Calculated properties

[PBE+D3(BJ)] trigonal Te [P3_221], external pressure of 1.5 GPa: relative volume change = -3.796 %
[r²SCAN] Hf3SnO8 [P-4m2], external pressure of 6 GPa: relative volume change = -2.923 %
[PBE] MgSnN2 [R3m], external pressure of 10 GPa: relative volume change = -7.189 %
[PBEsol] In6P3As2Sb [P-4m2], external pressure of 6 GPa: relative volume change = -8.069 %
[PBEsol] Al2Cu [I4/mmm], external pressure of 6 GPa: relative volume change = -4.985 %
[PBEsol] LaBiFe2O6 [R32], external pressure of 7.5 GPa: relative volume change = -4.204 %
[PBEsol] ordered Cd0.5Hg0.5Te [P-4m2], external pressure of 3 GPa: relative volume change = -6.022 %
[PBEsol] RuCo2Ni2Si10 [I4mm], external pressure of 4 GPa: relative volume change = -2.085 %
[PBE+D3(BJ)] HfSn3S7Se [P3m1], external pressure of 4.5 GPa: relative volume change = -9.428 %
[PBEsol] ZrTiPd2Sn2 [P-4m2], external pressure of 2 GPa: relative volume change = -1.425 %
[PBE] Fe2Co2PdPtMnNi [R3m], at 6 GPa: relative volume change = -3.196 %
[rev-vdW-DF2] BePb4SSe4 [I4mm], external pressure of 1.5 GPa: relative volume change = -3.492 %
[PBEsol] Y2Ti2O3S3 [P-4m2], at 5 GPa: relative volume change = -4.550 %
[PBE] ordered Ge0.5Si2.5N4 [R-3m], external pressure of 1.5 GPa: relative volume change = -0.529 %
[r²SCAN] BiCuSeO [P4/nmm], external pressure of 7.5 GPa: relative volume change = -7.099 %
[LDA] Ti2VCu3 [P3m1], external pressure of 6 GPa: relative volume change = -3.524 %
[r²SCAN] Mg2Zn5O7 [R3m], external pressure of 4 GPa: relative volume change = -2.599 %
[PBE] Sc2TaNbSe6 [R3], external pressure of 0.5 GPa: relative volume change = -0.860 %
[PBE+D3(BJ)] 2H-WSe2, external pressure of 6 GPa: relative volume change = -7.888 %
[PBEsol] θ-Ni2Si, external pressure of 15 GPa: relative volume change = -5.588 %
[rev-vdW-DF2] Ge3Ta5C5Sn3 [P3m1], external pressure of 2 GPa: relative volume change = -1.854 %
[PBE] ZnIn2SnO6 [P-6m2], external pressure of 1.5 GPa: relative volume change = -1.067 %
[rev-vdW-DF2] B6N5P [P-62m], external pressure of 3 GPa: relative volume change = -6.803 %
[PBE] RbCuMnN2 [P-4m2], at 1.5 GPa: relative volume change = -2.257 %